YPO₄·H₂O in P3₂ by DFT (r2SCAN) => r2SCAN electronic dielectric constant 3.02
Ca₃SbCl₃ in Pm3̄m by DFT (r2SCAN) => r2SCAN electronic dielectric constant 4.16
Th3P4-type trihafnium tetranitride by DFT (r2SCAN) => r2SCAN electronic dielectric constant 10.09
potassium beryllium phosphate (KBePO₄) in Pna2₁ by DFT (r2SCAN) => r2SCAN electronic dielectric constant 2.40
YIn3Cl6 in P21/c by DFT (r2SCAN) => r2SCAN electronic dielectric constant 4.18
CaBeO₂ in P3₁21 by DFT (r2SCAN) => r2SCAN electronic dielectric constant 3.22
Li2Ge2O5 in Ccc2 by DFT (r2SCAN) => r2SCAN electronic dielectric constant 2.74
PbHf₂O₅ in C2/m by DFT (r2SCAN) => r2SCAN electronic dielectric constant 4.91